Simulation summary

[HSE06] monoclinic HfO2, tantalum incorporated on the hafnium sublattice neighboring carbon incorporated on the oxygen sublattice, charge -2, spin 1/2, on the O site with 4 Hf at a mean 2.20 Å, about C1 symmetry, nucleus: Hf with 7 O at 2.05 to 2.27 Å, 3.4 Å from the atom with the most spin (remark: hardly checked against measurements for such a metal; the isotropic part lacks core polarization): ¹⁷⁷Hf HFC principal value A_ii (lowest in magnitude) = 7.94 MHz, ¹⁷⁷Hf A-tensor eigenvalue of intermediate magnitude = 8.70 MHz, hafnium-177 hyperfine interaction tensor eigenvalue farthest from zero = 8.86 MHz